Formula; Symmetry; System; Functional; Remark; Result
amorphous 2:3:1 indium-gallium-zinc oxide; -; Zn atom (bonded to 5 O at 2.01 to 2.19 Å), defect-free quenched configuration #3; r2SCAN with semicore states; "such values missed their lab check; a learned potential made the glass"; ⁶⁷Zn NQCC (C_Q) -10.0 MHz
Q³ α-cristobalite SiO₂(101) surface (4.9 SiOH nm⁻²); -; those unreacted O-H bonds that were held in place (2 per cell) around the step Ga-O-H* + HfCl4 → Ga-O-HfCl3* + HCl (earlier: GaMe3 binds at O-H and loses Me as CH4, then H2O replaces the grafted group's Me with OH, releasing CH4 (twice)), in-plane cell area of 1.6 nm²; finite-field PBEsol; "not checked against measurements; another conformer than in r2SCAN+rVV10; each bond is taken as a local mode"; combined infrared band strength of their stretches prior to the step, for polarisation normal to the surface 187 km/mol
near-interface arsenic vacancy at the Al₂O₃/In₀.₅Ga₀.₅As(001) interface with cation termination; -; 4.9 Å into the In₀.₅Ga₀.₅As from interface 1, the upper cation-terminated (001) face of In₀.₅Ga₀.₅As against Al₂O₃, site bonded to 2 Ga + 2 In; HISS; "one site in one model; one charge is only metastable; the defect moves or rebonds away from this site; includes a wider rearrangement of the stack; the same calculation in HSE06 missed its lab check"; Et − Ev (-2/-3), In₀.₅Ga₀.₅As 1.26 eV
NbN; P6̄m2; Zn diffusing interstitially; RPBE on r2SCAN geometries; not checked against measurements; "migration energy in the (001) plane 2.79 eV; upper limit on the migration energy for diffusion in all three dimensions 3.78 eV; solution energy at the highest saddle point, relative to bulk Zn 11.03 eV"